Task: estimate the r²SCAN on HSE06 geometries result for the S-vacancy pair (SN–VGa) in gallium mononitride (GaN) (charge 0, spin 1, about C1 symmetry, nucleus: Ga with 4 N at 1.93 to 1.96 Å, 1.93 Å from the atom with the most spin, the lower in isotropic coupling's size of 2 such) (remark: the isotropic part lacks core polarization; in a test radical the isotropic part was over 25% off the all-electron value).
Answer: gallium-69 contact hyperfine constant -51.2 MHz and b(⁶⁹Ga) (axial hf term, A∥ = a + 2b) 0.70 MHz

Q: What does PBEsol on HSE06 geometries give for Li on Ga's site next to N on O's site in β-Ga2O3 (C2/m) (charge +1, spin 1, on the Ga site with 4 O at a mean 1.84 Å and the O site with 3 Ga at a mean 1.91 Å, about C1 symmetry, nucleus: Ga with 4 O at 1.80 to 1.99 Å, 2.74 Å from the atom with the most spin) (remark: the isotropic part lacks core polarization)?
A: The gallium-69 contact hyperfine constant is 85.0 MHz and the b(⁶⁹Ga) (axial hf term, A∥ = a + 2b) is 8.16 MHz.